{"formula": "the gas-phase dissociative electron attachment e⁻ + MoO2Br → MoO2⁻ + Br", "xc": "r2SCAN-D4//ωB97X-D3(BJ)", "remark": "not checked against measurements", "Eth (thermochemical, 0 K) [eV]": 2.07}
{"formula": "a-Ga-Zn-O (cation ratio Ga:Zn = 1:1)", "case": "Ga atom (bonded to 3 O and 1 H; to 4 O without the defect; 1.73 Å from the defect) at an O vacancy holding one H (charge +1; as H on metal; the missing O was bonded to 3 Ga; nearest metals Ga at 1.7 Å, Ga at 2.0 Å, Ga at 2.7 Å, Zn at 3.2 Å and Zn at 3.2 Å)", "xc": "r2SCAN", "remark": "such values missed their lab check; a learned potential made the glass", "⁷¹Ga quadrupolar coupling constant C_Q [MHz]": 24.8, "electric field gradient asymmetry parameter": 0.27}
{"formula": "SiH2I* ⟶ SiH2* + I* at the Si-terminated (011) facet of RhSi (MnP structure type, lattice constants b < a < c)", "xc": "harmonic transition-state theory on rev-vdW-DF2", "remark": "this method missed its lab check on barriers", "log10 of the forward rate constant in s⁻¹ at 200 °C": 11.6, "log10 of the forward rate constant in s⁻¹ at 300 °C": 11.8, "log10 of the forward rate constant in s⁻¹ at 400 °C": 12.0, "log10 of the reverse reaction rate per site in s⁻¹ at unit coverages and 300 °C": 10.7}
{"formula": "bare, unpassivated (100) TiN", "case": "Pt atom (bonded to 4 C, and to Ti of the surface) of intact adsorbed Pt(MeCp)Me3, at a coverage of 0.86/nm²", "xc": "r2SCAN ΔSCF on r2SCAN+rVV10 geometries", "remark": "its lab check passed, but had no case like this; partly dissociated, with a bond stretched by over 18%; its calibration, in a metal, may not carry over; less sure for a transition metal in a compound", "Pt 4f7/2 core-level binding energy relative to EF (calibrated against one experimental peak) [eV]": 72.81}
{"formula": "SrMgPt", "sg": "Pnma", "case": "r2SCAN structure, axes b < a < c", "xc": "LAK", "G/A (ballistic) across (001) [×10¹⁵ S/m²]": 0.299, "G/A (ballistic) across (100) [×10¹⁵ S/m²]": 0.286, "G/A (ballistic) across (010) [×10¹⁵ S/m²]": 0.339, "G/A (ballistic) across (110) [×10¹⁵ S/m²]": 0.355, "G/A (ballistic) across (101) [×10¹⁵ S/m²]": 0.288, "G/A (ballistic) across (011) [×10¹⁵ S/m²]": 0.342}
{"formula": "isolated neutral B–Cd atom pair", "case": "ΔE = E_pair − ΣE_atom, lowest electronic state identified", "xc": "scalar-relativistic PBE0", "remark": "not checked against measurements", "interatomic potential energy U(r) at r = 0.9 Å [eV]": 65.36, "interatomic potential energy U(r) at r = 1 Å [eV]": 41.64, "interatomic potential energy U(r) at r = 1.1 Å [eV]": 27.21, "interatomic potential energy U(r) at r = 1.2 Å [eV]": 18.03, "interatomic potential energy U(r) at r = 1.3 Å [eV]": 11.99, "interatomic potential energy U(r) at r = 1.4 Å [eV]": 7.925}
{"formula": "clean W(110)", "case": "reaction [C2H3O2]* + AlMe3 → Me* + [C2H3O2]AlMe2* (AlMe3 = trimethylaluminium) at a full inhibitor layer of acetic acid (bound by AcOH → C2H3O2* + ½ H2; 7.4 per nm²), 1.48 nm² surface unit cell, gas-phase pressure of 10 Pa", "xc": "transition-state theory on r2SCAN+rVV10", "remark": "not checked against measurements; from a constrained structure, not a true saddle; the product can fall back, so it assumes a further step that takes 1 s; the top may be a constrained point on the way into the layer; with estimated vibrations", "common logarithm of the net per-site reaction rate in s⁻¹ at 150 °C, competition from other reactions ignored": -21.3, "common logarithm of the net per-site reaction rate in s⁻¹ at 250 °C, competition from other reactions ignored": -19.5, "common logarithm of the net per-site reaction rate in s⁻¹ at 350 °C, competition from other reactions ignored": -18.8}
{"formula": "otherwise chlorine-covered, 2×1-reconstructed (001) surface of silicon", "case": "reaction SnH4(g) → SnH3* + H* (dissociative adsorption) at the two atoms of one dimer (bare Si and bare Si), simulation cell of area 2.36 nm²", "xc": "HSE06-D3(BJ)//r2SCAN+rVV10", "remark": "its k-points omit Γ, so the gap may be too wide", "calculated pre-reaction bandgap of the thin slab with surface states included [eV]": 1.56, "E_HOMO − E_vac of the slab before the reaction step [eV]": -6.32, "lowest unoccupied eigenvalue of the slab prior to the step (E_vac = 0) [eV]": -4.76, "calculated thin-slab band gap including surface states at the transition state [eV]": 1.84, "calculated thin-slab band gap including surface states with the products adsorbed [eV]": 2.29}
{"formula": "vitreous Si2N2O", "case": "one H2O molecule, one amorphous cell, at its Si7N5O2 ring bottleneck, nearest atom 1.79 Å from the center in the gas-free matrix, minimum penetrant–matrix distance H–O 1.42 Å", "xc": "rev-vdW-DF2 on r2SCAN+rVV10 geometries", "remark": "not checked against measurements; a learned potential made the glass; for the intact gas, which may also react with the glass", "permeation activation energy EP (maximum along the most favorable pathway through the glass, measured from the free gas) [eV]": 2.70, "diffusion barrier (highest point on the lowest-barrier path through the glass, relative to the lowest-energy site) [eV]": 3.30}
{"formula": "the gas-phase reaction Ca(OiPr)2 → CaH(OiPr) + Me2CO", "xc": "transition-state theory on CCSD(T)//ωB97M-V", "remark": "not checked against measurements; the saddle lies below the separated products", "lg(k∞/s⁻¹) at T = 200 °C": -4.7, "lg(k∞/s⁻¹) at T = 300 °C": -0.5, "lg(k∞/s⁻¹) at T = 400 °C": 2.5}
{"formula": "a single Ru adatom on bare AlN(10-10)", "case": "unreacted with the surface", "xc": "PBEsol", "remark": "the same calculation in r2SCAN+rVV10 missed its lab check", "binding energy relative to the free atom (positive = bound) [eV]": 4.00}
{"formula": "gas-phase dissociative ionization e⁻ + Rh(acac)(cod) → Rh(cod) + acac⁺ (rearranged) + 2 e⁻", "case": "acac: acetylacetonato, cod: 1,5-cyclooctadiene", "xc": "r2SCAN-D4//ωB97X-D3(BJ)", "remark": "not checked against measurements", "Eth (thermochemical, 0 K) [eV]": 12.84}
{"formula": "otherwise pristine Si(001)-2×1 surface except for one C atom located just underneath the site", "case": "reaction SiH3* → SiH2* + H* (decomposition of an adsorbed fragment; the group's H moves to a surface Si atom that is three or more bonds from its site, and its Si atom bonds to a surface Si atom that is two bonds from its site) at the two atoms of one dimer (Si-SiH3 and Si-H), surface supercell of 2.36 nm²", "xc": "r2SCAN+rVV10", "transition-state interatomic distance of the H–Si bond made in the reaction [Å]": 1.77, "R(Si-Si) in the transition-state geometry, new bond [Å]": 3.10, "R(Si-H) in the transition-state geometry, bond broken [Å]": 1.86, "lower bound on the TS imaginary frequency [1/cm]": 384}
{"formula": "reaction of H3O⁺(aq) with the SiO2 model cluster Si(OSiH3)3-OH that hydrolyzes the Si–O bond", "case": "associative pathway, 3 additional explicit waters, etchant concentration 1 mol/L", "xc": "ωB97M-V/SMD//B3LYP-D4", "remark": "this method missed its lab check; in ωB97M-V/SMD it lies below a neighboring minimum, so is no barrier from that side; probably too high, as the hydronium must stay beside the bond", "G(TS1) − G(separated reactants) for Si–O formation at 25 °C [kJ mol⁻¹]": 72.7}
{"formula": "α-PtI4", "xc": "r2SCAN+rVV10//rev-vdW-DF2", "remark": "not checked against measurements", "ΔEf (from solid Pt and I₂ gas) [eV per atom]": -0.49}
{"formula": "clean Ru(0001)", "case": "thiophene adsorbed, supercell area of 1.01 nm²", "xc": "RPBE//r2SCAN+rVV10", "remark": "not checked against measurements", "adsorption energy of the intact molecule, negative when bound [eV]": -1.05}